Computed values

r2SCAN with semicore states predicts that an O atom (bonded to 1 In, 1 Ga and 1 Zn at 1.84 to 2.14 Å) in amorphous InGaZnO4 (defect-free, quenched sample 5) (remark: such values missed their lab check; a learned potential made the glass) has a quadrupole coupling C_Q of ¹⁷O of 3.73 MHz.